zinc blende GaAs [F-43m, no. 216], (Ga_As–Zn_Ga) defect complex, charge 0, spin 1/2, about Cs symmetry, nucleus: As with 4 Ga at 2.46 to 2.48 Å, 3.77 Å from the atom with the most spin, mean of 2 alike | HSE06 hybrid DFT (remark: probably depends on the cell's size; the isotropic part lacks core polarization; in a test radical the isotropic part was over 25% off the all-electron value) | ⁷⁵As A-tensor principal value closest to zero: 7.07 MHz | intermediate-magnitude principal value of the ⁷⁵As hyperfine tensor: 9.26 MHz | ⁷⁵As A-tensor principal value A3 (ordered by increasing magnitude): 43.6 MHz